[SevenNet-0 (machine-learned potential)] FO4Rb3 (space group No. 139), (1 0 0) slab, 4.0-Å-thick slab: surface energy per unit area = 0.24 J/m^2
[DFT (PBEsol)] VNiGa (space group P63/mmc), (10-10) surface, 10.7 Å film: surface energy per unit area = 2.19 J/m^2
[DFT (LDA)] B2NP (space group No. 115), (1 0 0) slab, 4.3-Å-thick slab (remark: doubtful: it includes the strain energy of another functional's geometry): surface energy per unit area = 2.10 J/m^2
[hybrid DFT (HSE06)] ScCrAs2 (space group R-3m), (11-20) surface, 5.6 Å film (remark: doubtful: it includes the strain energy of another functional's geometry): surface energy per unit area = 1.40 J/m^2
[HSE03] AgAl2PtTi2 (space group No. 187), (11-20) slab, 4.4-Å-thick slab (remark: doubtful: it includes the strain energy of another functional's geometry): surface energy per unit area = 1.64 J/m^2
[MACE-MPA-0 (machine-learned potential)] Al2O7V2 (space group No. 15), (0 0 1) slab, 4.8-Å-thick slab: surface energy per unit area = 1.14 J/m^2
[DFT (PBEsol)] C2TaTi (space group No. 164), (10-10) slab, 3.6-Å-thick slab: surface energy per unit area = 3.22 J/m^2
[r²SCAN+rVV10] CoGeZr2 (space group No. 11), (0 0 1) slab, 13.7-Å-thick slab: surface energy per unit area = 2.01 J/m^2
[BLYP] La2NBi (space group P4/nmm), (100) surface, 9.5 Å film (remark: doubtful: it includes the strain energy of another functional's geometry): surface energy per unit area = 0.61 J/m^2
[r²SCAN+D3(BJ)-ATM] In3S2Se2 (space group No. 12), (0 1 0) slab, 3.9-Å-thick slab: surface energy per unit area = 0.45 J/m^2
[hybrid DFT (HSE06)] AlGa8Ni6 (space group No. 148), (0001) slab, 9.7-Å-thick slab (remark: doubtful: it includes the strain energy of another functional's geometry): surface energy per unit area = 1.59 J/m^2
[mBEEF] PdTa3 (space group No. 65), (1 0 0) slab, 6.9-Å-thick slab (remark: doubtful: it includes the strain energy of another functional's geometry): surface energy per unit area = 2.64 J/m^2